Computed values

When MnCoB2 (space group Amm2) is calculated with DFT-r2SCAN, the heat of formation is -0.31 eV/atom.
We ran DFT-PBEsol on CoCrLaSi2 (space group P4/nmm) and found that its heat of formation is -0.59 eV/atom.
When Co9MnZrTm5Si2 (space group P6_3mc) is calculated with DFT-r2SCAN, the heat of formation is -0.35 eV/atom.
We ran DFT-r2SCAN on ScGa2AlO6 (space group R3) and found that its heat of formation is -2.79 eV/atom.
When Ca5CAs2 (space group P2_12_12_1) is calculated with DFT-r2SCAN, the heat of formation is -0.76 eV/atom.
We ran r²SCAN+rVV10 on Co2MnO6H (space group Pmn2_1) and found that its heat of formation is -1.45 eV/atom.
We ran r²SCAN+D4 on TeO2 (space group P21/c) and found that its heat of formation is -1.08 eV/atom. In experiments on TeO2 (P41212), the formation enthalpy is -1.123 eV/atom (298 K).
We ran DFT-r2SCAN on AlPO4 (space group P-6) and found that its heat of formation is -2.61 eV/atom. Experiment gives AlPO4 (α, berlinite) a formation enthalpy of -1733.8 kJ/mol (298.15 K).